Calculations on Ga(OH)₂(H₂O)-NHGa(OH)₂(H₂O) in an aqueous medium (before any attack on the bond shown by the dash, its lowest tautomer has a proton moved) with ωB97M-V/SMD//B3LYP-D4 yield a Ga-N Wiberg bond order (bond to the leaving group) of 0.54, an intrinsic atomic orbital charge on the central Ga of 1.39 e, an intrinsic atomic orbital charge on the leaving N of -0.96 e, a HOMO energy of -10.765 eV and a LUMO energy (may be a diffuse state) of 0.337 eV. With a collision-limit estimate on CCSD(T)//PBE0-D3(BJ), we obtain for the gas-phase reaction SiCl3(acac) → SiCl2(acac) + Cl (acac: acetylacetonato) (remark: not checked against measurements) a log10 of an upper bound on the high-pressure rate constant in s⁻¹ (200 °C) of -12.7, a log10 of an upper bound on the high-pressure rate constant in s⁻¹ (300 °C) of -7.5 and a log10 of an upper bound on the high-pressure rate constant in s⁻¹ (400 °C) of -3.9. Calculations on gaseous WOBr (10 Pa in 100 Pa of N2) with unimolecular rate theory on ωB97M-V//PBE0-D3(BJ) (remark: this method missed its lab check on main-group rates; spin-orbit coupling is treated only roughly; a ground state's spin is unsure) yield a log10 of an upper bound on the total one-step unimolecular decomposition rate in s⁻¹ (100 °C) of -40.5, a log10 of an upper bound on the total one-step unimolecular decomposition rate in s⁻¹ (200 °C) of -30.0, a log10 of an upper bound on the total one-step unimolecular decomposition rate in s⁻¹ (300 °C) of -23.1 and a log10 of an upper bound on the total one-step unimolecular decomposition rate in s⁻¹ (400 °C) of -18.4. With r²SCAN ΔSCF on r²SCAN+rVV10 geometries, we obtain for a Cl atom (bonded to Ga of the surface) of reacted Si2Cl6 (split into Cl5Si2 (on O and Zn) and Cl (on Ga)) on bare amorphous InGaZnO4 (coverage 0.86 per nm²) (remark: not checked against measurements; one small patch, and a learned potential made the glass; other products may be lower) a core-level Cl 2p3/2 binding-energy shift (relative to Cl bonded to Si in gaseous Si2Cl6) of -1.77 eV, an initial-state part of the Cl 2p3/2 shift (relative to Cl bonded to Si in gaseous Si2Cl6) of -0.73 eV and a final-state (screening) part of the Cl 2p3/2 shift (relative to Cl bonded to Si in gaseous Si2Cl6) of -1.04 eV. With RPBE//rev-vdW-DF2, we obtain for orthorhombic MoBr₂ (space group Cmce) (remark: not checked against measurements) a harmonic enthalpy of formation at 298 K (from solid Mo and Br2 gas at 1 bar) of -0.658 eV/atom. With r²SCAN with HSE06 band edges, we obtain for bromine at a substitutional site in Ge (in the growth that favours it most, with chemical potentials relative to the elements of -1.08 eV for Br and 0 eV for Ge) (remark: an unsure finite-size correction; the defect may not keep this charge in a larger cell; not checked against measurements) a formation energy with Fermi level at valence band top (charge +3) of 3.96 eV. With rev-vdW-DF2, we obtain for SiF₃ adsorbed on the Ir(211) surface (remark: this method missed its lab check) a formation energy (against HF(g), SiH4(g) and H2(g)) of -5.24 eV. With transition-state theory on r²SCAN+rVV10, we obtain for trimethylaluminium adsorbed on a full inhibitor layer of butanethiol (bound by BuSH → C4H9* + S* + ½ H2; 2.7 per nm²) on clean (110) surface of tungsten (1.48 nm² cell, gas at 10 Pa) (remark: not checked against measurements; with estimated vibrations) a log10 of the equilibrium fractional coverage by the intact molecule, ignoring reactions (250 °C) of -5.5. Calculations on interstitial Cr in α-quartz SiO2 (space group P3221) with DFT (r2SCAN) (remark: a lower state may be missing) yield a local moment on the Cr atom (charge +2, in its PAW sphere) of 3.42 μB, a local moment on the Cr atom (charge +1, in its PAW sphere) of 3.88 μB, a local moment on the Cr atom (charge 0, in its PAW sphere) of 3.41 μB and a local moment on the Cr atom (charge -2, in its PAW sphere) of 3.18 μB. Calculations on a Zn atom (bonded to 4 O; 2.59 Å from the defect) at interstitial H (charge -1; as a hydroxyl; nearest metals Zn at 2.4 Å, Zn at 2.6 Å, Zn at 2.7 Å, Zn at 2.7 Å and Zn at 2.9 Å) in a-InZnO (In:Zn = 1:1) with DFT (r2SCAN) (remark: such values missed their lab check; a learned potential made the glass; it may ionize in a larger cell; metals trap two of the electrons, and in HSE06 such forms are almost never as stable as charge +1; includes a lasting rearrangement of the glass) yield a quadrupole coupling C_Q of ⁶⁷Zn of 27.5 MHz and a field-gradient asymmetry η of 0.32. With r²SCAN+rVV10 with HSE06 band edges, we obtain for a manganese dopant on a cadmium site in cubic Mg₃CdTe₄ (space group P4̄3m) (an ordered alloy, in the growth that favours it most, with chemical potentials relative to the elements of -0.23 eV for Mn and 0 eV for Cd) (remark: not converged with the cell's size; not checked against measurements) a formation energy with Fermi level at valence band top (charge +1) of 0.13 eV. With DFT (r2SCAN), we obtain for an In atom (bonded to 6 O; 3.78 Å from the defect) at an O vacancy holding one H (charge +1; as H on metal; the missing O was bonded to 1 In, 1 Ga and 1 Zn; nearest metals Ga at 1.6 Å, Zn at 2.0 Å, In at 2.4 Å, Zn at 3.5 Å and Zn at 3.7 Å) in amorphous 2:1:2 indium-gallium-zinc oxide (remark: not checked against measurements; a learned potential made the glass; without the cell's charged background, about 0.2 eV higher per unit of positive charge; with the core hole its sign may differ) an initial-state In 1s binding-energy shift (relative to its element's mean in the defect-free film) of -0.15 eV and an initial-state In 1s binding-energy shift (relative to the same atom without the defect) of -0.07 eV. Calculations on the gas-phase dissociative electron attachment e⁻ + GeMe3 → GeMe2 + CH3⁻ with B2GP-PLYP-D3(BJ)//ωB97X-D3(BJ) (remark: not checked against measurements; a structure keeps a stray imaginary mode) yield a thermochemical threshold energy at 0 K of 2.10 eV. Calculations on cyclo[CH(SiH₂)CHCHCHCH](ads) on CoSi₂(111), Si-terminated with rev-vdW-DF2 yield a longest C-C bond length within the adsorbate of 1.54 Å. Calculations on Mo(110) bearing a Cp adlayer (1.75 nm² cell) with optB88-vdW//rev-vdW-DF2 (remark: not checked against measurements) yield a mean formation energy per adsorbate (4.0 per nm², against CH4(g) and H2(g)) of 4.23 eV. With PBE0-D3(BJ)//ωB97X-D3(BJ), we obtain for the gas-phase dissociation GaF(OH) → GaF + OH (remark: not checked against measurements) a bond dissociation energy at 0 K of 1.89 eV. With a collision-limit estimate on PBE0-D3(BJ), we obtain for the gas-phase reaction GeH3(OSiMe3) → GeH3 + OSiMe3 (remark: not checked against measurements) a log10 of an upper bound on the high-pressure rate constant in s⁻¹ (200 °C) of -27.5, a log10 of an upper bound on the high-pressure rate constant in s⁻¹ (300 °C) of -19.5 and a log10 of an upper bound on the high-pressure rate constant in s⁻¹ (400 °C) of -13.9. Calculations on one impact of a neutral 25 eV Ar atom on (2×1)-reconstructed silicon (100) surface with one chlorine atom bonded to each dimer atom (incident along the normal, on a line that passes 0.51 Å from Cl 1.9 Å above the top and 0.27 Å from Si at the top, slab at 0 K, depths below the host's highest atom, negative above it) with r²SCAN molecular dynamics (remark: one trajectory, not a mean) yield a gain in potential energy (at 45.9 fs) of 3.04 eV, a gain in potential energy (at 63.7 fs) of 7.91 eV, a gain in potential energy (at 87.9 fs) of 12.43 eV, a gain in potential energy (at 116 fs) of 15.29 eV, a gain in potential energy (at 200 fs) of 14.95 eV and a gain in potential energy (at 242 fs) of 13.76 eV. With optB88-vdW//rev-vdW-DF2, we obtain for Nb(CH₃O)₂* → Nb(CH₃O)* + CH₃O* on Si-terminated NbSi₂(101̄2) (remark: this method puts whole depositions too far uphill) a reaction energy (each species adsorbed separately) of -0.29 eV. Calculations on interstitial Ag in CuAu-I ordered InGaAs2 (space group P-4m2) (an ordered alloy, in the lowest form on its migration path) with DFT (r2SCAN) (remark: a rival form or path lies close; not checked against measurements) yield a lowest principal value of the elastic dipole (positive if it expands the crystal) (charge +1, Fermi level at the valence band top) of 4.1 eV, a middle principal value of the elastic dipole (positive if it expands the crystal) (charge +1, Fermi level at the valence band top) of 7.6 eV and a highest principal value of the elastic dipole (positive if it expands the crystal) (charge +1, Fermi level at the valence band top) of 7.6 eV. Calculations on the ligand transfer O* + SOCl2 → O-SOCl* + Cl*, which hands Cl to a top Hf atom (originally bonded to 6 O) on bare monoclinic HfO2(-111) (1.31 nm² cell) with transition-state theory on ωB97M-V//r²SCAN+rVV10 (remark: not checked against measurements; a higher saddle may lie on the way; the ligand ends on another atom; the saddle covers only a later part of the step) yield a log10 of the rate constant of crossing the barrier in s⁻¹ (from the adsorbed state, 150 °C) of 11.2, a log10 of the rate constant of crossing the barrier in s⁻¹ (from the adsorbed state, 250 °C) of 11.4 and a log10 of the rate constant of crossing the barrier in s⁻¹ (from the adsorbed state, 350 °C) of 11.6. With a collision-limit estimate on r²SCAN-D4//PBE0-D3(BJ), we obtain for the gas-phase reaction Sc(iBu)3 → Sc(iBu)2 + iBu (remark: not checked against measurements) a log10 of an upper bound on the high-pressure rate constant in s⁻¹ (200 °C) of -10.4, a log10 of an upper bound on the high-pressure rate constant in s⁻¹ (300 °C) of -5.0 and a log10 of an upper bound on the high-pressure rate constant in s⁻¹ (400 °C) of -1.2. With r²SCAN + one-dimensional multiphonon theory with HSE06 coupling, we obtain for P on Ga's site in zinc-blende GaAs (space group F-43m) (net spin 0 μB at charge +2 and 1 μB at charge +1) (remark: other routes probably dominate; depends on where the coupling is taken; such values missed their lab check badly, and real capture can be far faster) a direct multiphonon capture cross-section at 300 K (hole capture at charge +1) of 4.7e-18 cm². Calculations on gaseous SiCl(SH) (name: chloro(sulfanyl)silicon) with binary-encounter-Bethe (BEB) theory on Hartree-Fock orbitals with an ωB97M-V threshold (remark: not checked against measurements) yield an electron-impact ionization rate coefficient (Maxwellian electrons, kT = 2 eV) of 3.7e-16 m³/s, an electron-impact ionization rate coefficient (Maxwellian electrons, kT = 3 eV) of 2.8e-15 m³/s, an electron-impact ionization rate coefficient (Maxwellian electrons, kT = 5 eV) of 1.7e-14 m³/s and an electron-impact ionization rate coefficient (Maxwellian electrons, kT = 10 eV) of 8.2e-14 m³/s.